Computed values

Ge (germanium), substitutional N dopant adjacent to interstitial O (N_Ge–O_i), at the measured lattice, charge +1, Cs symmetry, local vibrational mode: the 2nd highest of 5 | HSE06 hybrid DFT | harmonic frequency calculated in the 64-atom host supercell with one k-point: 529 1/cm
gas-phase dissociation ScCp2H⁺ (rearranged) → ScCp2⁺ + H | ωB97M-V//ωB97X-D3(BJ) (remark: not checked against measurements) | 0 K dissociation energy: 1.04 eV
4H-SiC (P63mc), Au on Si's site, 4H polytype, charge +1, spin 1, on the hexagonal site of Si, about Cs symmetry, nucleus: Au with 4 C at 2.09 to 2.14 Å, part of the defect, 2.14 Å from the atom with the most spin | HSE06 hybrid DFT (remark: the ground state is unsure) | Voronoi spin population of the atom: 0.377 electrons | integrated s spin density inside the atomic PAW sphere: -0.015 electrons | p-orbital spin population in the atom's PAW sphere: 0.177 electrons | integrated d spin density inside the atomic PAW sphere: 0.194 electrons
hexagonal germanium oxide, Y at the Ge position adjacent to Y at the Ge position (YGe–YGe), charge -1, spin 1/2, about C1 symmetry, nucleus: Y with 6 O at 2.10 to 2.91 Å, part of the defect, 6.58 Å from the atom with the most spin | HSE06 hybrid DFT (remark: this charge is never the stable one; the isotropic part lacks core polarization) | A_iso(⁸⁹Y): 0.03 MHz | ⁸⁹Y uniaxial hyperfine constant (A∥ − a_iso)/2: -0.01 MHz
beta-Ga2O3 (C2/m), In on Ga's site next to Mg on Ga's site, charge +1, spin 1, on the Ga site with 6 O at a mean 2.00 Å and the Ga site with 6 O at a mean 2.00 Å, about C1 symmetry, nucleus: Ga with 4 O at 1.81 to 1.91 Å, 3.65 Å from the atom with the most spin | PBEsol on HSE06 geometries (remark: the isotropic part lacks core polarization) | ⁶⁹Ga isotropic hyperfine coupling: -32.5 MHz | anisotropic part (A∥ − a_iso)/2 of the ⁶⁹Ga hyperfine interaction: 0.97 MHz
heavily doped GaSb (F-43m) with 1.56% substitution of Sb by Te ([Te] = 2.7×10²⁰ cm⁻³), periodic doping, neutral charge state, lattice vectors held at pristine r2SCAN+rVV10 values, SOC off | r2SCAN meta-GGA (remark: the same calculation in HSE06 missed its lab check) | band-filling shift of the absorption edge for as many electrons in the rigid bands of the dopant-free host: 0.456 eV | m*e,opt of the undoped host in the RBA at matched carrier density: 0.153 m_e | bare plasma energy for the same number of electrons in the rigid bands of the undoped host: 1.58 eV
amorphous indium-gallium oxide (1:5 In:Ga), O atom (bonded to 4 Ga; 2.64 Å from the defect) at interstitial H (charge -1; as H on metal; nearest metals Ga at 1.6 Å, Ga at 2.1 Å, In at 2.9 Å, Ga at 3.0 Å and Ga at 3.0 Å) | r2SCAN meta-GGA (remark: not checked against measurements; a learned potential made the glass; usually not the lowest form at this charge; without the cell's charged background, about 0.2 eV higher per unit of positive charge; with the core hole its sign may differ) | initial-state chemical shift of the O 1s binding energy from its mean in the defect-free film: 0.32 eV | initial-state oxygen 1s core-electron binding energy minus that of the same atom without the defect: -0.03 eV
aqueous cleavage of the Si-H bond of Si-H at a corner of a ten-atom cage cut from silicon and capped with H, as on a (111) face (a cluster model of silicon) by HF with H3O⁺, direct reaction with 1 M pre-associated etchant without forming an adduct, 3 extra explicit solvent waters | LC-ωPBE-D3(BJ)/SMD//B3LYP-D4 (remark: this method missed its lab check; the change with temperature is unreliable) | common logarithm of the transition-state theory (TST) rate per bond per second with 1 molar pre-associated etchant at 80 °C: -11.1
Sb at the (10-12)[1-210] symmetric tilt grain boundary in hcp Ru, one solute atom per 0.69 nm² | r2SCAN meta-GGA (remark: not checked against measurements) | surface segregation energy from a substitutional site in bulk Ru, solute at its most stable site on either fracture surface (negative if bound): -3.56 eV
amorphous MgAl2O4, one N2 molecule, at one cell's bottleneck, in a ring of 4 Al, 1 Mg and 5 O atoms, centred 1.09 Å from the nearest atom of the undisturbed glass, closest contact N to Mg 2.26 Å | rev-vdW-DF2 on r2SCAN+rVV10 geometries (remark: not checked against measurements; a learned potential made the glass; bonds of the glass change; a lower path may be missing) | permeation barrier (highest point on the lowest-barrier path through the glass, relative to the free gas): 4.51 eV | diffusion barrier (highest point on the lowest-barrier path through the glass, relative to the lowest-energy site): 2.50 eV
monolayer Al2Te3 in the α-In2Se3 structure, relaxed from a polar seed structure with metal-anion tetrahedra below and octahedra above | GGA-PBEsol (remark: not checked against measurements) | VB edge position relative to E_vac on the upper side: -5.538 eV | conduction band minimum relative to the top vacuum level: -4.697 eV
S penetration into NiSi(111) (Ni/Si termination), axes b < a < c, 1.3 S atoms/nm², from its most stable site up to 2.15 Å deep to that 2.15 to 4.3 Å deep | rev-vdW-DF2 (remark: not checked against measurements; a whole plane shifted sideways, so it may depend on the slab's size; metastable, as a structure with a displaced host atom lies over 1 eV lower; the saddle leads to a state with a displaced host atom; not the effective barrier, as the route passes a lower minimum that would trap the atom) | ETS − EIS without zero-point energy: 0.24 eV
the reaction IrCp(CO)2(g) + 5/2 NH3(g) → Ir(s) + 5/2 C2H4(g) + 2 CO(g) + 5/4 H2(g) + 5/4 N2(g) | r2SCAN+rVV10//rev-vdW-DF2 (remark: this method missed its lab check, putting depositions too far uphill) | ΔEel for the reaction: 3.55 eV | reaction Gibbs energy at 200 °C with all gaseous species at partial pressures of 1 bar: 0.59 eV | reaction Gibbs energy at 300 °C with all gaseous species at partial pressures of 1 bar: 0.08 eV | reaction Gibbs energy at 400 °C with all gaseous species at partial pressures of 1 bar: -0.42 eV
monolayer WS2 capped with amorphous HfO2, O atom (bonded to 2 Hf at 1.93 to 1.96 Å with an angle of 139°; 3.7 Å from the defect's centre; 6.6 Å into the amorphous HfO2 from the other interface) at an O vacancy (charge 0; 6.2 Å into the amorphous HfO2 from the interface) in a stack | HSE06 ΔSCF on HSE06+D3(BJ) geometries (remark: atoms' shifts narrowly missed their lab check; one small model of the interface) | ΔEB(O 1s) referenced to the average line position inside the a-HfO2 layer without the defect: -0.64 eV
the aqueous cleavage of the Si-H bond of SiF3-H by water (helped by NH3), 3 further explicit waters, etchant at 1 mol/L, associative path | ωB97M-V/SMD//B3LYP-D4 (remark: this method missed its lab check; no saddle was found, so a constrained structure stands in for it; in ωB97M-V/SMD it lies below a neighboring minimum, so is no barrier from that side) | Gibbs energy change at 25 °C on going from the separated reactants to transition state 1 (Si-O formation accompanied by 2 H transfers): 31.9 kJ/mol
Cu interstitial near the SiO2/Si(001) interface (model 2), 2.7 Å into the Si from interface 1, bonded to 1 O + 6 Si at charge +1, bonded to 1 O + 1 Si at charge -1, Fermi level at the VBM of Si, against fcc Cu | HSE06 hybrid DFT (remark: one site in one model; includes a wider rearrangement of the stack; its depth differs with its charge; a hybrid's energy for a metal is a doubtful reference; not checked against measurements) | formation energy (q = -1): 2.68 eV
hafnon (hafnium(IV) silicate), Al at the Si position adjacent to Ti at the Hf position (AlSi–TiHf), charge +2, spin 3/2, about C1 symmetry, nucleus: Ti with 7 O at 1.93 to 2.30 Å, part of the defect, 4.64 Å from the atom with the most spin | r2SCAN on HSE06 geometries | Voronoi spin population of the atom: -0.036 electrons
Ca-substituted m-phase HfO2 (P21/c) with a Ca cation fraction of 6.25% and a compensating O-vacancy fraction of 3.12%, in-plane cell vectors of the polar phase's (001) plane scaled by 0% biaxial strain, own orientation of lowest energy, one special quasi-random Hf30Ca2O62 cell | HSE06 on r2SCAN+rVV10 geometries (remark: not checked against measurements) | ΔE_HOMO relative to the polar Pca2_1 film, aligned at the anions: -0.05 eV | CBM position referenced to the CBM of the polar Pca21 film, using anion alignment: -0.08 eV
polar orthorhombic (Pca21) Hf0.5Zr0.5O2 with La on 12.5% of the cation sites and W on 6.25% of the cation sites, stress-free, one quasi-random Hf13Zr13La4W2O64 cell, uniform polarization reversal with oxygen crossing the cation planes, through Pbcm | GGA-PBEsol (remark: not checked against measurements) | polarization switching barrier: 151.0 meV per formula unit | ΔE between final and initial polarization states, E_final − E_initial, with dopants kept on their original sites: -0.8 meV per formula unit | Ps = ΔP/2 along the c axis: 74.4 μC/cm2
Mo (molybdenum) (#229), interstitial H paired with Cl substituting for Mo, supercell size: 108 sites | RPBE on rescaled r2SCAN geometries (remark: not checked against measurements; only an order of magnitude, with no vibrational entropy) | log10 of the equilibrium association constant K = [XY]/([X][Y]) in dilute solution at 100 °C (pair and free-solute concentrations per host atom): 7.4 | log10 of the equilibrium association constant K = [XY]/([X][Y]) in dilute solution at 400 °C (pair and free-solute concentrations per host atom): 4.0
reaction Rh(cod)(Cp)* → Rh(Cp)* + cod* on Rh(111) precovered with 10.2 H per nm², 1.57 nm² cell, cod: 1,5-cyclooctadiene | r2SCAN+rVV10//rev-vdW-DF2 (remark: the same calculation in rev-vdW-DF2 missed its lab check on clean surfaces' barriers; DFT didn't follow the whole path; the slab's lower magnetic state isn't used) | activation energy from the adsorbed reactant: 1.72 eV
TiTaN2 (#141), one H atom captured by the Ti monovacancy, H with 1 N neighbours, host N displaced off lattice sites, vacancy formation included, H from H2 gas, removed Ti referenced to the pure element | PBEsol on rescaled r2SCAN geometries (remark: not checked against measurements; the real crystal is probably full of vacancies, unlike this ideal one) | heat of solution without zero-point correction: 2.92 eV | dissolution energy with r2SCAN zero-point correction: 3.13 eV
bare θ-TaN(0001), ending in Ta, Ru atom (bonded to 3 Ta of the surface) of reacted RuO4 (split into Ru (on Ta) and 4 × O (on Ta)), coverage 1.12 per nm² | RPBE ΔSCF on r2SCAN+rVV10 geometries (remark: not checked against measurements; the surface is metastable, as it has a lower form; other products may be lower; less sure for a transition metal in a compound) | EB(Ru 3d5/2) + Φ(adsorbate-free surface) − EB(Ru 3d5/2 of Ru bonded to 4 O in gas-phase RuO4): -10.83 eV
amorphous indium-zinc oxide (2:1 In:Zn), Zn atom (bonded to 4 O; 2.61 Å from the defect) at interstitial H (charge -1; as a hydroxyl; nearest metals In at 2.4 Å, In at 2.5 Å, Zn at 2.6 Å, In at 2.7 Å and In at 2.8 Å) | r2SCAN meta-GGA (remark: not checked against measurements; a learned potential made the glass; it may ionize in a larger cell; metals trap two of the electrons, and in HSE06 such forms are almost never as stable as charge +1; includes a lasting rearrangement of the glass; without the cell's charged background, about 0.2 eV higher per unit of positive charge; with the core hole its sign may differ) | initial-state chemical shift of the Zn 1s binding energy from its mean in the defect-free film: -0.04 eV | initial-state zinc 1s core-electron binding energy minus that of the same atom without the defect: -0.13 eV